Q: What does harmonic transition-state theory on rev-vdW-DF2 give for the reaction Ru(C6H6)(chd)* → Ru(cyclo[CCHCHCHCHCH])(chd)* + H* on Ru(0001) precovered with 3.8 NH per nm² (1.59 nm² cell, chd: 1,3-cyclohexadiene) (remark: this method missed its lab check on clean surfaces' barriers; any barrier to entering the layer is left out; may be too fast, as any rise to the separated fragments isn't counted)?
A: The log10 of the unblocked reaction probability per gas-surface encounter at 300 °C (no blocking by the layer) is -0.5.

Q: What does ωB97M-V without VV10//ωB97X-D3(BJ) give for gaseous ZnCl(OSiH3) (name: chloro(siloxo)zinc)?
A: The μ is 0.18 D.

Q: What does r²SCAN give for an O atom (bonded to 2 In and 1 Ga; to 2 In and 2 Ga without the defect; 1.59 Å from the defect) at interstitial H (charge +1; as a hydroxyl; nearest metals Ga at 2.4 Å, Ga at 2.5 Å, In at 2.6 Å, In at 2.9 Å and In at 3.1 Å) in a-InGaO (In:Ga = 1:2) (remark: not checked against measurements; a learned potential made the glass; without the cell's charged background, about 0.2 eV higher per unit of positive charge; with the core hole its sign may differ)?
A: The O 1s binding energy shift in the initial-state approximation, relative to the O mean in the pristine film is -0.02 eV and the initial-state O 1s core-level binding energy shift relative to the same atom in the defect-free structure is -0.42 eV.

Q: What does HISS give for a regular Si-N bond near the interface of nitrided SiO2 on the polar faces of 4H-SiC (0.3 Å into the amorphous SiO2 from interface 1, the Si face, (0001), of 4H-SiC against nitrided SiO2, total charge 0, reaction: Si-N + H2 → Si-H + H-N) (remark: one path at one site in one model; not checked against measurements)?
A: The reaction energy is 0.66 eV.

Task: estimate the r²SCAN result for LuZn<sub>12</sub> (I4/mmm) (r2SCAN-optimized geometry).
Answer: areal ballistic conductance for transport normal to the (001) plane 0.599 ×10¹⁵ S/m², areal ballistic conductance for transport normal to the (100) plane 0.394 ×10¹⁵ S/m², areal ballistic conductance for transport normal to the (110) plane 0.413 ×10¹⁵ S/m², areal ballistic conductance for transport normal to the (101) plane 0.557 ×10¹⁵ S/m² and areal ballistic conductance for transport normal to the (111) plane 0.530 ×10¹⁵ S/m²

Q: What does CCSD(T)//PBE0-D3(BJ) give for gaseous TiCl4 (10 Pa in 100 Pa of N2) (remark: not checked against measurements)?
A: The log10 of the equilibrium monomer fraction at 100 °C, per formula unit is 0.0, the log10 of the equilibrium monomer fraction at 200 °C, per formula unit is 0.0, the log10 of the equilibrium monomer fraction at 300 °C, per formula unit is 0.0 and the log10 of the equilibrium monomer fraction at 400 °C, per formula unit is 0.0.

Task: estimate the HSE06 result for the (V<sub>N</sub> + B<sub>Si</sub>) complex in beta-Si<sub>3</sub>N<sub>4</sub> (P6<sub>3</sub>/m) (charge +1, spin 1/2, on the N site with 3 Si at a mean 1.73 Å, about Cs symmetry, nucleus: N with 3 Si at 1.69 to 1.75 Å, 1.69 Å from the atom with the most spin) (remark: this charge is never the stable one).
Answer: ¹⁴N HFC principal value A<sub>ii</sub> (lowest in magnitude) 17.6 MHz, principal component of A(¹⁴N) with the second-largest magnitude 17.8 MHz, largest-magnitude principal component of the nitrogen-14 hyperfine interaction 30.1 MHz and core polarisation term of the ¹⁴N isotropic HFCC -3.73 MHz

Q: What does RPBE//r²SCAN+rVV10 give for the reaction OctSH → C8H17S* + H* (OctSH = 1-octanethiol) on clean (110) facet of W (simulation cell cross-section 1.48 nm²) (remark: r2SCAN+rVV10 missed its lab check on barriers; crowded by its periodic images)?
A: The transition-state energy relative to the adsorbed state is 0.10 eV and the apparent barrier (transition state vs. separated reactants) is -0.21 eV.